Calculated properties

Mg4AgIn5 in P4/mmm, neutral antisite magnesium on the indium sublattice (site 1 of 3), 40-atom cell, μi = μi(pure element) by DFT (PBEsol) -> formation energy 0.18 eV
Ga2S2Te in I41md, Li substituting for Ga, 1 in 12 by DFT (r2SCAN) -> substitution energy 0.49 eV
Hf2CrSi2 in P4/mbm, (100)-oriented surface, 16.0 Å thick by DFT (r2SCAN) -> calculated band gap 0.00 eV
trigonal silver fulminate (AgNCO) in R-3, mercury-for-silver substitution, 1 in every 6 substituted by hybrid DFT (HSE06) -> calculated widest gap near the Fermi level 2.969 eV, calculated gap between filled and empty levels 0.000 eV
CrCuAl in P4/nmm by DFT (r2SCAN) -> lattice constant a 2.942 Å, lattice constant c 8.515 Å
NbW2Mo3 in Cmmm, (010)-oriented surface, 9.5 Å thick by DFT (PBEsol) -> density of states within about 0.2 eV of the Fermi level 1.459 states/eV per atom
Cd6SSe2Te3 in C222, neutral cadmium vacancy (next to 2 Se and 2 Te), 24-atom cell, μi = μi(pure element) by DFT (PBEsol) -> formation energy 2.59 eV
ScHfPtPd in F-43m by MVS -> density of states within about 0.4 eV of the Fermi level 0.801 states/eV per atom
Ru3Co2Rh3 in Pmm2 by BEEF-vdW -> magnetic moment 0.39 μB per atom
Ta3Mo2Rh in Cmmm, (010)-oriented surface, 6.7 Å thick by DFT (PBEsol) -> work function 4.77 eV
K2TiBr4I2 in C2/m, (001) surface, 18.7 Å film by MS0 -> electron affinity 4.43 eV
Al5P3AsSb in R3m by DFT (r2SCAN) -> calculated widest gap near the Fermi level 0.410 eV, calculated gap between filled and empty levels 0.410 eV